Calculated properties

## orthorhombic InPd2Ca2 (space group No. 71)
rev-vdW-DF2 results
average DOS within approximately ±0.2 eV of the Fermi level: 0.567 states/eV per atom

## trigonal MoZrSe3Te (space group No. 156)
BEEF-vdW results
average DOS within approximately ±0.2 eV of the Fermi level: 0.338 states/eV per atom

## L10 FeNi (space group No. 123), uniaxial strain ∥ [100]: +3%
LDA results
average DOS within approximately ±0.2 eV of the Fermi level: 0.777 states/eV per atom
⟨vF⟩: 3.697 10⁵ m/s
spin polarization near EF: -8.25 %
maximum site-projected spin moment: 2.334 μ_B
σ (uniaxial, tension positive): 8.450 GPa
measured: unstrained Fe0.5Ni0.5 (alloy, Fm-3m): ordered moment = 2.54 μB (single crystal, for Fe, 300 K, disordered, neutron scattering)

## trigonal ZrLiSe2 (space group No. 164)
WC results
average DOS within approximately ±0.2 eV of the Fermi level: 0.418 states/eV per atom
⟨vF⟩: 5.051 10⁵ m/s